[r²SCAN+rVV10] BaFeSi2O6 (I4/mmm): maximum atomic magnetic moment μ_max = 3.40 Bohr magnetons, μ_0M = 0.00 T, ferromagnetic stabilization energy relative to the lowest competing magnetic order = -17 meV per magnetic atom
[r²SCAN+rVV10] Cu2IrO3 (C2/m, #12): atomic volume = 11.6 Å³ per atom
[r²SCAN+rVV10] AgHgSbSeS2 (Cmc2_1, #36): formation enthalpy = -0.19 eV per atom
[hybrid DFT (HSE06)] Cs2CeAt6 (I4/m, #87): computed min. direct gap = 1.55 eV
[r²SCAN+D4] (SF2)(SO2F2) (Cmm2, #35): theoretical density = 2.24 g/cm^3, energy above the convex hull of competing phases = 189 meV atom⁻¹
[r²SCAN+rVV10] KNa2P (P6_3/mmc, #194): atomic volume = 27.5 Å³ per atom
[DFT (r2SCAN)] EuAu6Si3 (C2/m, #12): formation enthalpy = -0.30 eV per atom
[DFT (r2SCAN)] ordered MgTe0.5Se0.5 (P-6m2, #187): atomic volume = 23.4 Å³ per atom
[DFT (PBE)] KNaSr2Bi2 (I-42d, #122): formation enthalpy = -0.66 eV per atom
[r²SCAN+U] ZnMnFe4O8 (Cm, #8): computed min. direct gap = 0.46 eV
[DFT (PBEsol)] ScRe3OsSi2 (Amm2, #38): theoretical density = 13.25 g/cm^3, total density of states (TDOS) at E_F = 0.51 per eV per atom
[DFT (r2SCAN)] Sr2FeNbO6 (C2/m): theoretical density = 5.57 g/cm^3, energy above the convex hull of competing phases = -28 meV atom⁻¹, E_coh per atom = 6.04 eV per atom
[LDA against the same mixture] NaGaTi2O6 (Amm2, #38), compare: mixture: E(compound) − E(competing-phase mixture) in DFT-LDA = 55 meV atom⁻¹
[hybrid DFT (HSE06)] BaCaGe (Pnma, #62): computed energy band gap = 0.64 eV
[DFT (r2SCAN)] RbLa2Pt3As3 (P-6m2, #187): theoretical density = 8.82 g/cm^3, E_coh per atom = 4.96 eV per atom, total density of states (TDOS) at E_F = 0.44 per eV per atom
[HSEsol] MoSI (F-43m, #216): magnetic moment per atom = 0.00 Bohr magnetons per atom